BaIn6Ga2 (P4/mmm) / MACE-MPA-0 (machine-learned potential) (remark: doubtful: it relaxed to a cell whose proportions differ from the given one's by over 8%) / elastic constant C11: 41.72 GPa / elastic constant C12: 26.70 GPa / elastic constant C13: 26.71 GPa / elastic constant C33: 40.55 GPa / elastic constant C44: -0.05 GPa
Ca2Ni3CuSi2(11-20) surface (P3m1), 9.9 Å film / r2SCAN / work function: 3.88 eV
Cs2Ti2TeSe3 (P1) / SevenNet-0 (machine-learned potential) / shear modulus (Hill average): 4.89 GPa / Young's modulus (Hill average): 12.94 GPa / highest zone-centre vibration of the computed cell: 311.5 cm⁻¹ / energy of mixing from CsTiTe2 and CsTiSe2 in the C2/c structure: 3.557 meV/atom / Poisson's ratio (Hill average): 0.323 / longitudinal speed of sound in a polycrystal: 2.199 km/s
Ag2SO3(001) surface (P21/c), 9.4 Å film / HSE12 / theoretical band gap: 4.21 eV [measured: bulk Ag2SO3 (P21/c): optical gap = 3.31 eV (powder, UV-vis diffuse reflectance)]
TbScGe, (001) slab, about 8 Å thick, with Y for the outermost Tb / HSE12 / theoretical band gap: 0.00 eV
ordered In0.75Al0.25P0.5As0.5 (C2), neutral arsenic vacancy, 32-atom cell / r2SCAN / theoretical widest gap near the Fermi level: 0.551 eV / theoretical gap between filled and empty levels: 0.000 eV
ordered Hf0.5Ti0.5WO4 (Immm) / r2SCAN / lattice constant a: 5.891 Å / lattice constant b: 6.661 Å / lattice constant c: 6.912 Å / density: 8.842 g/cm³ / mean distance to the nearest neighbour: 1.992 Å / shortest distance between two atoms: 1.929 Å
ordered Cu2CdSiTe0.5Se3.5 (Cm) / PET-MAD-S 1.6 (machine-learned potential) / transverse speed of sound in a polycrystal: 1.871 km/s / elastic Debye temperature: 218.5 K
marrite (AgPbAsS3), (001) slab, 3.6 Å film / PBEsol / theoretical smallest direct gap: 1.599 eV
MgTiPt6 (P4/mmm), neutral Pt-on-Mg antisite, 32-atom cell, from the pure elements / r2SCAN+SOC (remark: doubtful: it includes the strain energy of another functional's geometry) / formation energy: 2.88 eV
CaNi2Ga(10-10) surface (P63/mmc), 3.5 Å film / r2SCAN / work function: 3.05 eV
ordered RhZn2Ge0.5Si0.5 (P-6m2), neutral germanium self-interstitial, 32-atom cell / PBEsol (remark: doubtful: the average over energy may be far from the value at the Fermi level itself, and can even change the other way) / density of states within about 0.4 eV of the Fermi level: 0.251 states/eV per atom
La3Rh2In3 (P-62m) / PBEsol / elastic constant C33: 92.80 GPa / elastic constant C44: 36.68 GPa / Poisson's ratio (Hill average): 0.343 / longitudinal speed of sound in a polycrystal: 3.675 km/s / transverse speed of sound in a polycrystal: 1.796 km/s / elastic Debye temperature: 206.3 K
chalcopyrite-type CuPN2, vanadium at the copper position, 1 in 8 / r2SCAN+D3(BJ) / net spin moment of the cell: 4 μB / largest spin moment on one atom: 2.522 μB
MgO (Fm-3m), Co substituting for Mg, 1 in 27 / HSE06 / theoretical gap between filled and empty levels: 3.663 eV / net spin moment of the cell: 3 μB / largest spin moment on one atom: 2.685 μB
CdPbHg6Se8 (Pm) / sX-LDA / theoretical band gap: 0.36 eV
Mg2SnSiN4 (P21), neutral N vacancy (site 1 of 4), 32-atom cell / mBEEF / net spin moment of the cell: 1 μB / largest spin moment on one atom: 0.170 μB
YRu4Sn6 (I-42m), Bi substituting for Sn (site 1 of 2), 1 in 18 / PBEsol / density of states within about 0.4 eV of the Fermi level: 0.522 states/eV per atom
h-YInO3, bismuth at the indium position, 1 in 6 / r2SCAN+D3(BJ) / substitution energy: 2.18 eV
CrFeCo2(100) surface (I-4m2), 6.9 Å film / MEAM (force field) / surface energy: 2.11 J/m2
YbCuAl2 (C2/m), zirconium at the ytterbium position (20-fold site), 1 in 9 / PBEsol (remark: doubtful: two programs disagree under PBEsol) / density of states within about 0.4 eV of the Fermi level: 2.304 states/eV per atom
ZnSnSb2 (I-42d), Ge substituting for Sn, 1 in 10 / HSE12 / theoretical widest gap near the Fermi level: 0.891 eV / theoretical gap between filled and empty levels: 0.891 eV [measured: undoped ZnSnSb2 (chalcopyrite, I-42d): band gap = 0.4 eV (298 K)]
Ge(100) surface (P43212), 8.9 Å film, hydrogen-capped / PET-OMat-S (machine-learned potential) / surface energy relative to the bulk and H2 molecules: 0.320 J/m²
KCuH2 (I-42d) / HSE06 / theoretical band gap: 3.45 eV
Sr2PtPd3Ga4 (P-4m2) / HISS / density of states within about 0.4 eV of the Fermi level: 0.395 states/eV per atom
Sr2Zn2GeSn (P-6m2), (11-20) surface, 6.7 Å film / r2SCAN / mean distance to the nearest neighbour: 2.748 Å / distance between the film's outermost nuclei: 5.109 Å / shortest distance between two atoms: 2.420 Å
TaTi3Si4 (Cmc21) / PET-OMAD-S (machine-learned potential) / shear modulus (Hill average): 100.8 GPa / Young's modulus (Hill average): 249.3 GPa / highest zone-centre vibration of the computed cell: 468.4 cm⁻¹ / energy of mixing from TiSi and TaSi in the Pnma structure: -15.00 meV/atom / Poisson's ratio (Hill average): 0.236 / longitudinal speed of sound in a polycrystal: 6.860 km/s
Sr3SeTeS (C2/m) / r2SCAN / formation energy: -2.25 eV/atom
Y2ZrAs3 (I4/mmm) / HISS / theoretical band gap: 0.00 eV
ordered Zr0.75Ti0.25S2, neutral sulfur vacancy (next to 1 Ti and 2 Zr) in a sheet, 36-atom cell / r2SCAN / theoretical widest gap near the Fermi level: 1.232 eV / theoretical gap between filled and empty levels: 0.281 eV
NbCo4Ni (F-43m), neutral nickel vacancy, 24-atom cell / r2SCAN / density of states within about 0.4 eV of the Fermi level: 0.960 states/eV per atom / spin polarisation near the Fermi level: -55.37 % / net spin moment of the cell: 23.36 μB / largest spin moment on one atom: 1.734 μB
K2PbSSe(010) surface (P21/m), 6.5 Å film / HSE06 / theoretical band gap: 2.77 eV